Calculated properties

formula & case & functional & remark & average length of the stretching bonds [Å] \\
\hline
α-cristobalite SiO$_2$(101) slab bearing 4.9 single silanols (≡Si-OH) per square nanometer of surface & band of the O-H stretch of weakly hydrogen-bonded OH bonded to Si (the lower in wavenumber of 2 such; one mode per cell) at the reacting site after the step O-H* + HfCp2Me2 → O-Hf(C5H5)2Me* + CH4, 1.6 nm² surface cell & PBEsol & the product may have lower forms & 0.987 \\